Computed values

- melt-quenched amorphous InGaZnO4 (quench rate 270 K/ps), O atom (bonded to 1 In, 1 Ga and 1 Zn; 3.15 Å from the defect) at an O vacancy (charge 0; the missing O was bonded to 2 In and 2 Zn; nearest metals In at 1.4 Å, Zn at 2.0 Å, Zn at 2.0 Å, Zn at 3.3 Å and Ga at 3.3 Å): LAK on r2SCAN geometries (remark: such values missed their lab check; a learned potential made the glass; the structure isn't a minimum in HSE06; includes a lasting rearrangement of the glass) C_Q(¹⁷O) 4.65 MHz